Calculations on RbAu5 in P6/mmm, hexagonal with r²SCAN yield a shear modulus of 28 GPa and a Young's modulus of 76 GPa. With r²SCAN, we obtain for Sr2FeMoO6 (strontium iron molybdate) in Fm-3m, cubic a shear modulus of 89 GPa and a Young's modulus of 229 GPa. Calculations on Cd2GeSe4 in I-4, tetragonal with r²SCAN+rVV10 yield a shear modulus of 18 GPa and a Young's modulus of 47 GPa. Calculations on Zr15VO32 in P1, triclinic with r²SCAN yield a shear modulus of 87 GPa and a Young's modulus of 228 GPa.